DFT results

Compound; Space group; Case; Method; Longitudinal modulus used as AMSET input [GPa]
orthorhombic In4Te2S; Pnnm; temperature: 300, bands: hse06, carriers: electrons, doping: 19; strained cells' stresses (r²SCAN+rVV10); 48
CuSbTe2; Pnma; temperature: 300, bands: hse06, carriers: holes, doping: 19; strained cells' stresses (r²SCAN); 63
triclinic BiSrKTeO6; P-1; temperature: 300, bands: hse06, carriers: holes, doping: 19; strained cells' stresses (r²SCAN); 197
ZrCoBi; F-43m; temperature: 900, bands: hse06, carriers: holes, doping: 19; strained cells' stresses (r²SCAN); 224
MoTe2; R-3m; temperature: 600, bands: hse06, carriers: holes, doping: 19; strained cells' stresses (r²SCAN+rVV10); 68
cubic CoNbGe; F-43m; temperature: 300, bands: hse06, carriers: holes, doping: 19; strained cells' stresses (r²SCAN); 339
monoclinic AuAgAs2Te2; Cc; temperature: 600, bands: hse06, carriers: holes, doping: 19; strained cells' stresses (r²SCAN+rVV10); 58
tetragonal BiMgK; P4/nmm; temperature: 900, bands: hse06, carriers: holes, doping: 19; strained cells' stresses (r²SCAN+rVV10); 44
cubic WYBaRbO6; F-43m; temperature: 900, bands: hse06, carriers: electrons, doping: 19; strained cells' stresses (r²SCAN); 256
monoclinic NbSeBr3; P2/c; -; strained cells' stresses (r²SCAN+rVV10); 26
KMo2O4; P-1; temperature: 900, bands: hse06, carriers: electrons, doping: 19; strained cells' stresses (r²SCAN); 134
triclinic Bi6TeO12; P-1; -; strained cells' stresses (r²SCAN); 73